| formula | space group | case | functional | remark | result | expt. |
|---|---|---|---|---|---|---|
| rock-salt NaCl | Fm-3m | at 8 GPa | revPBE | - | hole mass (harmonic mean over directions) 1.109 m_e | - |
| HfSiC2 | P3m1 | - | r²SCAN | - | hole mass (harmonic mean over directions) 1.052 m_e | - |
| β-cristobalite SiO2 | I-42d | -1% uniaxial strain along [001] | WC | - | hole mass (harmonic mean over directions) 3.140 m_e | - |
| hexagonal Na3Sb | P63/mmc | +2% biaxial strain in the (0001) plane | rSCAN | - | hole mass (harmonic mean over directions) 0.294 m_e; energy relative to the unstrained cell 3.987 meV/atom; mean in-plane stress, positive in tension 1.047 GPa | - |
| antifluorite Li2Te | - | +2.4% uniaxial strain along [111], other dimensions held | LDA (VWN) | - | hole mass (harmonic mean over directions) 0.459 m_e | - |
| zinc-blende AlAs | F-43m | at 2 GPa | PBEsol | - | hole mass (harmonic mean over directions) 0.242 m_e | - |
| TiNiSi | F-43m | - | r²SCAN | - | hole mass (harmonic mean over directions) 1.015 m_e | - |
| LiCuGa2Te4 | I-4 | - | LDA | - | hole mass (harmonic mean over directions) 0.226 m_e; shear modulus (Hill average) 20.19 GPa; Young's modulus (Hill average) 52.92 GPa; highest zone-centre vibration of the computed cell 379.3 cm⁻¹; energy of mixing from LiGaTe2 and CuGaTe2 in the I-42d structure 8.267 meV/atom; Poisson's ratio (Hill average) 0.311 | - |
| B1 SrS | - | - | optB88-vdW | - | hole mass (harmonic mean over directions) 0.513 m_e | - |
| wurtzite CdSe | P63mc | -2% biaxial strain in the (0001) plane | PBE+D3(BJ) | - | hole mass (harmonic mean over directions) 0.174 m_e; energy relative to the unstrained cell 5.765 meV/atom; mean in-plane stress, positive in tension -1.623 GPa | unstrained CdSe (P63mc): hole mass = 0.6 m_e (density-of-states) |
| zinc-blende SiGe | F-43m | +1% biaxial strain in the (001) plane, other dimensions held | PBEsol | - | hole mass (harmonic mean over directions) 0.135 m_e; energy relative to the unstrained cell 2.432 meV/atom; mean in-plane stress, positive in tension 1.852 GPa | - |
| GaAl2P2As | P3m1 | +2% biaxial strain in the (0001) plane | PBEsol+D3(BJ) | - | hole mass (harmonic mean over directions) 0.269 m_e; energy relative to the unstrained cell 9.285 meV/atom; mean in-plane stress, positive in tension 3.483 GPa | - |
| ScGaN2 | R-3m | at 4 GPa | LDA | - | hole mass (harmonic mean over directions) 0.652 m_e | - |
| zinc-blende GaP | - | +1% biaxial strain in the (001) plane | LDA | - | hole mass (harmonic mean over directions) 0.189 m_e; energy relative to the unstrained cell 1.782 meV/atom; mean in-plane stress, positive in tension 1.419 GPa | unstrained GaP (cubic, F-43m): hole mass = 0.6 m_e |
| A-type Y2O3 | P-3m1 | - | PBEsol | doubtful | hole mass (harmonic mean over directions) 0.860 m_e | - |
| MgZnO2 | P-4m2 | +0.8% biaxial strain in the (100) plane | PBEsol | - | hole mass (harmonic mean over directions) 0.798 m_e; shear modulus (Hill average) 42.69 GPa; Young's modulus (Hill average) 115.3 GPa; energy relative to the unstrained cell 0.780 meV/atom; mean in-plane stress, positive in tension 1.677 GPa | - |